DFT results

| Crystal | Space group | System | Functional | net spin moment [μB per atom] |
|---|---|---|---|---|
| MoMnFeZn | No. 216 | under biaxial strain of -4.5% in the (001) plane | vdW-DF2 | 0.4 |
| SrCuTeO6 | P312 | - | PBEsol+SOC | 0.1 |
| Fe5Pb | No. 123 | FM state | DFT-r2SCAN | 2.3 |
| Ni3Ir2Co5 | No. 156 | - | vdW-DF-cx | 1.0 |
| MoAu5 | No. 10 | under biaxial strain of +0.8% in the (001) plane | DFT-HSE06 | 0.0 |
| lithium hexafluoromolybdate(IV) | No. 149 | -1.5% (0001) biaxial strain, out-of-plane dimension fixed | DFT-PBEsol | 0.2 |
| IrCu | No. 221 | - | DFT (LDA) | 0.0 |
| TiFePb | No. 63 | - | v2-sregTM | 0.0 |